Simulation summary

r²SCAN+rVV10 shifted to the HSE06 gap predicts that K2ThI6 [P-31m, trigonal] has a static refractive index n(0) of 1.87, a high-frequency dielectric constant ε_∞ of 3.50, a n(589 nm) of 1.93, a birefringence in the long-wavelength limit of 0.007, a birefringence at a wavelength of 589 nm of 0.012 and a V_d of 19. r²SCAN predicts that Ti2In2C [R-3m, rhombohedral] has a spectral reflectance R(λ) at 450 nm of 54 %, a spectral reflectance R(λ) at 550 nm of 55 %, a spectral reflectance R(λ) at 633 nm of 56 % and a spectral reflectance R(λ) at 650 nm of 57 %. r²SCAN+U predicts that FePdIrO6 [P-31c, trigonal] has a formation enthalpy of -0.93 eV per atom. r²SCAN gives KTlF4 [P3_1, trigonal] a VB1–VB2 splitting of 0.00 eV. r²SCAN predicts that Mg3Rh2Al7 [C2/c] has a mean net atomic charge of Mg from Bader analysis of 1.56 e, a mean net atomic charge of Rh from Bader analysis of -4.36 e and a mean net atomic charge of Al from Bader analysis of 0.58 e. r²SCAN gives V6BP2 [P-62m, hexagonal] a hyperbolic spectral bandwidth Δ(ħω) of 0.00 eV and an average interband contribution to Im(ε) in the 800–2500 nm range of 46. r²SCAN predicts that Ba2Ag4Au3In [P-4m2, tetragonal] has a DOS at E_F of 0.37 per eV per atom. r²SCAN+rVV10 gives Cs2Li2US4 [C2/m] a nearest-neighbour bond length d(Li–S) of 2.42 Å, a nearest-neighbour bond length d(U–S) of 2.69 Å and a nearest-neighbour bond length d(Cs–S) of 3.53 Å. r²SCAN+U+rVV10 shifted to the HSE06 gap gives CoICl [Pna21] an index of refraction along a at a wavelength of 589 nm of 1.99, a b-axis refractive index at 589 nm of 2.03 and a refractive index along the c axis at 589 nm of 2.09. r²SCAN+U predicts that CsZnPuCl6 [P312, trigonal] has an avg. Bader vol. (Cs) of 39.7 Å^3, an avg. Bader vol. (Zn) of 10.5 Å^3, an avg. Bader vol. (Pu) of 20.7 Å^3 and an avg. Bader vol. (Cl) of 33.5 Å^3. r²SCAN+U gives Tl2ZnVF6 [Fm-3m, cubic] a formation enthalpy of -2.48 eV per atom. r²SCAN gives In8GaBi2 [C2/m] a magnitude of the Bi quadrupole coupling constant of 148 MHz and a Bi NQR frequency ν_NQR (highest line) of 22.8 MHz.